According to DFT (r2SCAN), Ba2 Ni1 P1 (space group R3m) has a density of states within about 0.4 eV of the Fermi level of 0.602 states/eV per atom.
According to DFT-LDA, La3ScZn4 (space group P4/mmm) has a density of states within about 0.4 eV of the Fermi level of 0.950 states/eV per atom.
According to hybrid DFT (HSE06), the (100) face of Cl1 I4 Rb5 (space group Immm) (10.0 Å film) has an ionization energy of 5.96 eV.
According to hybrid DFT (HSE06), Cr3 Rh20 V1 (space group Fmm2) has a calculated band gap of 0.00 eV.
According to DFT (PBEsol), a neutral S vacancy (next to 2 Ag and 2 Ti) in Ag3 S8 Ti3 (space group R-3m) (28-atom cell) has a density of states within about 0.4 eV of the Fermi level of 0.426 states/eV per atom.
At the r²SCAN+rVV10 level, the (001) face of CrB-type NiB (10.4 Å film) shows a density of states within about 0.2 eV of the Fermi level of 0.270 states/eV per atom.
According to DFT (PBEsol), a neutral Ga interstitial in Sc4GaAl3N8 (space group Cm) (32-atom cell) has a calculated gap between filled and empty levels of 0.000 eV.
At the SG4 level, the (11-20) face of Pb2 S2 Sn1 Te1 (space group P-3m1) (8.5 Å film) shows an electron affinity of 3.40 eV.
At the r²SCAN+D3(BJ) level, a sheet of Sb6S4Se2Te3 (space group Cm) (2 layers) shows a cleavage energy of 0.31 J/m2.
At the AM05 level, a neutral Si vacancy (site 2 of 2) in SnGe3Si (space group Cm) (30-atom cell, from the pure elements) (remark: doubtful: it includes the strain energy of another functional's geometry) shows a formation energy of 2.27 eV.
According to MACE-MPA-0 (machine-learned potential), the (100) surface of FeAsSe (space group P21/c) (10.7 Å film) has a surface energy of 1.05 J/m2.
According to DFT (r2SCAN), the (110) face of Au2 Yb1 (space group I4/mmm) (12.9 Å film) has a surface energy of 0.81 J/m2.
At the DFT (r2SCAN) level, a neutral Mg vacancy in Ga2 La1 Mg1 Ni2 (space group P-3m1) (24-atom cell) shows a mean outward shift of the defect site's first shell of neighbours of -0.040 Å and a largest shift of a host atom of 0.058 Å.
According to vdW-DF3-opt1, the neutral Li interstitial in Ag1 Al1 Si1 Te4 (space group I-4) (35-atom cell, from the pure elements) (remark: doubtful: it includes the strain energy of another functional's geometry) has a formation energy of -0.33 eV.
According to DFT-LDA, S-site P (site 3 of 4) in Mg3 S4 Se2 Zn3 (space group P3m1) (25% P) has a calculated widest gap near the Fermi level of 1.132 eV and a calculated gap between filled and empty levels of 0.000 eV.
According to hybrid DFT (HSE06), the (110) face of Mo1 Ta4 W5 (space group P4/mmm) (9.0 Å film) has a density of states within about 0.2 eV of the Fermi level of 0.551 states/eV per atom.